Calculated properties

According to PBEsol, rhombohedral Sc3Ag3VTe8 in #166 (at p = 1.5 GPa) has a change in volume of -2.625 %. At the r2SCAN level, Be2Zn3S5 in R3m (at 10 GPa) shows a change in volume of -9.241 %.